Na₅Pr₄Si₄O₁₆F [I-4], vacant F site | r²SCAN with HSE06 band edges | emission FWHM at 300 K for hole capture in charge state 0 0.72 eV
arsenic selenide [C2/m], Ge-for-As substitution, 4i Wyckoff site with reduced coordinates (0.3, 0, 0.86) | r²SCAN+rVV10 with HSE06 band edges | emission FWHM at 300 K for electron capture in charge state 0 0.24 eV
YAG (Y3Al5O12) [Ia-3d], Ta on Y's site | DFT-HSE06 | emission FWHM at 300 K for hole capture in charge state +1 0.68 eV
La₂Pd₂O₅ [P4₂/m], Mg-for-La substitution | r²SCAN with HSE06 band edges (remark: further charges may be stable) | emission FWHM at 300 K for electron capture in charge state 0 0.34 eV
diamond cubic Si [Fd-3m], F on Si's site | r²SCAN with HSE06 band edges | emission FWHM at 300 K for hole capture in charge state 0 0.22 eV
zinc blende GeSi, Cr-for-Ge substitution | r²SCAN with HSE06 band edges | emission FWHM at 300 K for hole capture in charge state -1 0.24 eV
B4 zinc oxide, P interstitial | r²SCAN with HSE06 band edges (remark: further charges may be stable) | emission FWHM at 300 K for hole capture in charge state +1 0.57 eV
O1-NiO2 [P-3m1], N on O's site | r²SCAN+rVV10 with HSE06 band edges | emission FWHM at 300 K for hole capture in charge state -1 0.27 eV
barium orthogermanate [P2₁/c], K-for-Ba substitution, 4e (0.32, 0.66, 0.58) | r²SCAN with HSE06 band edges | emission FWHM at 300 K for electron capture in charge state 0 0.72 eV
Sr₄CaO₅ [I4/m], vacant Ca site | r²SCAN with HSE06 band edges | emission FWHM at 300 K for electron capture in charge state -1 0.52 eV
γ-dicalcium silicate [Pnma], Li-for-Ca substitution, site 4a: 0 0 0 | r²SCAN with HSE06 band edges (remark: further charges may be stable) | emission FWHM at 300 K for electron capture in charge state 0 0.74 eV
h-boron nitride, Ti interstitial | r²SCAN+rVV10 with HSE06 band edges | emission FWHM at 300 K for hole capture in charge state 0 0.54 eV